Simulation summary

PBE gives CaMgGe4O10 in P1 a CaGe₂O₅–MgGe₂O₅ mixing energy (P1̄ endmembers as reference) of 15.74 meV/atom.